Compound	Space group	System	Theory	Result
B4C	Cm, no. 8	carbon-site silicon (Si_C), substitutional site 2a, coordination number 6 with B ligands, mean bond length at the site 1.74 Å	hybrid DFT (HSE06)	d_min(Si–B), q = 0 1.82 angstrom; distance of the Si atom from the lattice site, charge 0 0.19 angstrom
h-BN	P63/mmc, no. 194	nitrogen-site silicon (Si_N)	r2SCAN+rVV10	d_min(Si–B), q = -1 1.88 angstrom; distance of the Si atom from the lattice site, charge -1 1.15 angstrom
zinc-blende BP	-	silicon interstitial defect (Si_i)	DFT (r2SCAN)	d_min(Si–B), q = 0 1.87 angstrom